optB88-vdW predicts that CH4N2S in P21212 has a calculated energy gap of 3.02 eV.
LDA predicts that VZrHfS6 in Cm (antiferromagnetic order between adjacent (110) planes) has a total magnetic moment per atom of 0.00 μB/atom.
r2SCAN predicts that La2Rh4PdBi3 in P-4m2 has a density of states N(E) averaged over approximately EF ± 0.2 eV of 0.436 states/eV per atom, a Voigt–Reuss–Hill shear modulus of 26.19 GPa, a VRH Young's modulus of 72.65 GPa, an elastic stiffness constant C11 of 135.0 GPa, an elastic stiffness constant C12 of 96.22 GPa and an elastic stiffness constant C13 of 90.04 GPa.
HSE06 gives VNiO4 in C2/m a largest atomic spin magnetic moment of 0.925 μ_B.
r2SCAN predicts that calcium nickel nitride in P4/mmm (+1.6% uniaxial deformation along [001]) has a density of states N(E) averaged over approximately EF ± 0.2 eV of 0.516 states/eV per atom, a mean Fermi velocity ⟨vF⟩ of 4.463 10⁵ m/s, a strain energy of 5.559 meV/atom and a uniaxial stress (+ tensile, − compressive) of 7.409 GPa.
HSE06+D3(BJ) predicts that C6H14P4O4Te2 in P-1 (+2.4% biaxial strain in the (001) plane) has a calculated smallest direct gap of 1.298 eV and a harmonic mean of the directional hole effective masses of 2.253 m0.
r2SCAN gives a sheet of Ge2S3Te (-0.8% biaxial strain in its plane) a density of states N(E) averaged over approximately EF ± 0.2 eV of 0.215 states/eV per atom and an average in-plane stress σ2D (+ tensile, − compressive) of -0.917 N/m.
r2SCAN gives Al2IrDy in Cmcm (cell parameters taken from DyNiAl2) a density of states N(E) averaged over approximately EF ± 0.2 eV of 0.932 states/eV per atom, a DOS spin polarization near EF of -36.06 % and a largest atomic spin magnetic moment of 4.885 μ_B.
r2SCAN+D3(BJ) gives AlInPAs in P3m1 a mean atomic volume of 23.9 Å^3/atom.
LDA predicts that Pd2MnTa in I4/mmm (remark: not the ground state) has a ΔEf of -0.25 eV atom⁻¹.
PBEsol gives wolframite-type magnesium wolframate in P2/c (-0.75% uniaxial deformation along [100]) a CBM effective mass of 2.25 m0.
PBEsol+DMFT predicts that ferberite (ferrous tungstate) in P2/c has a largest long-lived d-shell local moment in the paramagnetic state of 3.786 μ_B and a maximum instantaneous local moment of a d shell of 3.820 μ_B.
PET-OMat-S (machine-learned potential) predicts that K2BrI in P4/mmm has an elastic stiffness constant C44 of 4.30 GPa, a Poisson's ratio (Voigt–Reuss–Hill average) of 0.267, a polycrystalline longitudinal sound velocity of 2.677 km s⁻¹, a transverse sound velocity vt of the polycrystalline aggregate of 1.509 km s⁻¹ and a Debye temperature ΘD from the average sound velocity of 143.3 K.
HSE06 gives CdAg2CsF5 in Immm a calculated energy gap of 3.18 eV.
PBEsol predicts that MoNi5 in Cmmm has a ΔEf of -0.06 eV atom⁻¹.
PBEsol predicts that Cs2MgZnP2 in P-4m2 has a mean atomic volume of 27.0 Å^3/atom.
r2SCAN predicts that CoRuMoNb in F-43m (-1.2% uniaxial deformation along [111]) (remark: doubtful) has a strain energy of 2.004 meV/atom and a uniaxial stress (+ tensile, − compressive) of -3.624 GPa.
TASK gives Mo2VSi3C6 in P3m1 (remark: doubtful: the average over energy may be far from the value at the Fermi level itself, and can even change the other way) a density of states N(E) averaged over approximately EF ± 0.4 eV of 0.400 states/eV per atom.
PBEsol predicts that CoFeTi2 in P4/mmm has a density of states N(E) averaged over approximately EF ± 0.2 eV of 0.859 states/eV per atom, a mean Fermi velocity ⟨vF⟩ of 2.757 10⁵ m/s, a DOS spin polarization near EF of 22.66 %, a largest atomic spin magnetic moment of 0.585 μ_B, a spin-orbit-induced magnetic anisotropy energy (positive for an easy axis) of 0.002 meV/atom and a Ku of 0.023 MJ/m³.
r2SCAN predicts that RuPt9Mg2 in P4/mmm has a cell parameter a of 3.914 Å, a lattice parameter c of 11.80 Å, a mass per unit volume of 17.51 g/cm3 and a mean nearest-neighbor separation of 2.753 Å.
HSE06 gives PbGe3SSe3 in Cm a calculated smallest direct gap of 0.544 eV.
PET-OMat-S (machine-learned potential) predicts that BaPb3 in R-3m (-0.8% biaxial strain in the (0001) plane) has a strain energy of 0.802 meV/atom and a mean in-plane normal stress in the tension-positive convention of -0.479 GPa.
r2SCAN+D3(BJ)-ATM predicts that AgLi3I4 in Pc has a harmonic mean of the directional hole effective masses of 1.019 m0.
r2SCAN predicts that Co2Gd2B3C in P1 (pressure: 3 GPa) has a total magnetic moment per atom of 1.84 μB/atom.